Computed values

dissociation of adsorbed RhCl(CO)₂ into adsorbed Rh(CO)₂ and Cl on Rh(100) by r²SCAN+rVV10//rev-vdW-DF2 (remark: the same calculation in rev-vdW-DF2 missed its lab check; it probably has a faster way to split) → barrier height from the adsorbed reactant to the transition state 0.06 eV, E_a,app (from the gas-phase reactant) -4.50 eV
formation of surface-bound Al(CH₃CH(CH₂)CH₃)Cl and CH₃CH(CH₂)CH₃ species from adsorbed Al(CH₃CH(CH₂)CH₃)2Cl on the (110) face of RuAl terminated by aluminum and ruthenium by r²SCAN+rVV10//rev-vdW-DF2 (remark: the same calculation in rev-vdW-DF2 missed its lab check; the slab's lower magnetic state isn't used) → barrier height from the adsorbed reactant to the transition state 0.25 eV, E_a,app (from the gas-phase reactant) -2.71 eV
elementary step OC(O)CC(O)O* + * → CC(O)O* + CO₂* on Ir(100) by r²SCAN+rVV10//rev-vdW-DF2 (remark: the same calculation in rev-vdW-DF2 missed its lab check) → barrier height from the adsorbed reactant to the transition state 1.27 eV
dissociation of adsorbed Ru(acac)2(CO)₂ into Ru(acac)(CO)₂* and acac* on ruthenium(101̄5) bearing an Si precoverage of 5.9 nm⁻², 1.69 nm² cell, acac: acetylacetonate by RPBE//rev-vdW-DF2 (remark: DFT didn't follow the whole path; the reactant is unbound in this method, so this means little) → barrier height from the adsorbed reactant to the transition state 0.66 eV
reaction Al(C₂H₅)₂Cl* → Al(C₂H₅)₂* + Cl* on Al-terminated D023-ZrAl₃(110) by RPBE//rev-vdW-DF2 (remark: a reactant or product has no intact minimum) → barrier height from the adsorbed reactant to the transition state 0.08 eV, E_a,app (from the gas-phase reactant) -0.42 eV
surface dissociation step HfHF* + * → HfH* + F* on Hf/N-terminated HfN(100) by RPBE//rev-vdW-DF2 → barrier height from the adsorbed reactant to the transition state 1.51 eV